First-principles data

Q: What does rev-vdW-DF2 give for the reaction tmeda* → CH3N(CH2)CH2CH2N(CH3)CH3* + H* on Al-terminated NiAl(100) (tmeda: tetramethylethylenediamine)?
A: The d(C–H) at the transition state for the bond being cleaved is 1.50 Å, the magnitude of the TS imaginary frequency with the slab atoms held fixed is 1410 cm-1, the net charge on the adsorbate at the saddle point (Bader partitioning) is -1.07 e and the ZPVE correction to the forward barrier height is -0.23 eV.

Q: What does rev-vdW-DF2 give for the bond-breaking step CH₃CH₂I* → CH₃CHI* + hydrogen adatom on iridium (111) with a preadsorbed CH₂CHCH₂ density of 2.9 nm⁻² (periodic surface cell of 1.03 square nanometres) (remark: the layer rearranges into a higher form than its reference, and a lower one may exist)?
A: The d(C–H) at the transition state for the bond being cleaved is 1.30 Å, the magnitude of the TS imaginary frequency with the slab atoms held fixed is 344 cm-1, the net charge on the adsorbate at the saddle point (Bader partitioning) is 0.19 e and the ZPVE correction to the forward barrier height is -0.11 eV.

Task: estimate the rev-vdW-DF2 result for (CH₃)₃CNH₂(a) → CH₃C(CH₂)(CH₃)NH₂(a) + H(a) on the Mo(110) surface with a preadsorbed bromine density of 5.3 atoms/nm² (periodic surface cell of 1.12 square nanometres) (remark: the layer rearranges into a higher form than its reference, and a lower one may exist).
Answer: d(C–H) at the transition state for the bond being cleaved 1.53 Å, magnitude of the TS imaginary frequency with the slab atoms held fixed 1048 cm-1, net charge on the adsorbate at the saddle point (Bader partitioning) -0.31 e and ZPVE correction to the forward barrier height -0.20 eV

Q: What does rev-vdW-DF2 give for the reaction Ru(acac)3* → Ru(CH3C(O)CHC(CH2)O)(acac)2* + H* on Ru(0001) precovered with 15.7 Si per nm² (1.59 nm² cell, acac: acetylacetonate) (remark: the search may have missed a lower arrangement of the layer)?
A: The d(C–H) at the transition state for the bond being cleaved is 1.64 Å, the magnitude of the TS imaginary frequency with the slab atoms held fixed is 551 cm-1, the net charge on the adsorbate at the saddle point (Bader partitioning) is -0.96 e and the ZPVE correction to the forward barrier height is -0.16 eV.

Task: estimate the rev-vdW-DF2 result for the decomposition of surface-bound CH₃C(CH)NH₂ to surface-bound CH₃C(C)NH₂ and hydrogen adatom on Pt(111).
Answer: d(C–H) at the transition state for the bond being cleaved 1.41 Å, magnitude of the TS imaginary frequency with the slab atoms held fixed 547 cm-1, net charge on the adsorbate at the saddle point (Bader partitioning) 0.21 e and ZPVE correction to the forward barrier height -0.15 eV

Q: What does rev-vdW-DF2 give for the reaction CH3CHCH3* → CH3CHCH2* + H* on N/Ti-terminated TiN(100)?
A: The d(C–H) at the transition state for the bond being cleaved is 1.77 Å, the magnitude of the TS imaginary frequency with the slab atoms held fixed is 618 cm-1, the net charge on the adsorbate at the saddle point (Bader partitioning) is -0.51 e and the ZPVE correction to the forward barrier height is -0.15 eV.

Q: What does rev-vdW-DF2 give for CH₃CH(CH₃)NCCH₃* dissociation to CH₃CH(CH₃)NCCH₂* and H* on NiSi(010) with mixed Ni/Si termination (indexed with b < a < c)?
A: The d(C–H) at the transition state for the bond being cleaved is 1.69 Å, the magnitude of the TS imaginary frequency with the slab atoms held fixed is 883 cm-1, the net charge on the adsorbate at the saddle point (Bader partitioning) is -1.41 e and the ZPVE correction to the forward barrier height is -0.16 eV.

Q: What does rev-vdW-DF2 give for the bond-breaking step Rh(CH₂CHCH₂)(CO)₂* → Rh(CH₂CHCH)(CO)₂* + hydrogen adatom on rhodium (111) with a preadsorbed CO density of 7.9 nm⁻² (periodic surface cell of 1.01 square nanometres) (remark: the barrier may be too high, as the path starts above the reactants' lowest state; the layer rearranges into a higher form than its reference, and a lower one may exist)?
A: The d(C–H) at the transition state for the bond being cleaved is 1.66 Å, the magnitude of the TS imaginary frequency with the slab atoms held fixed is 676 cm-1, the net charge on the adsorbate at the saddle point (Bader partitioning) is 0.28 e and the ZPVE correction to the forward barrier height is -0.17 eV.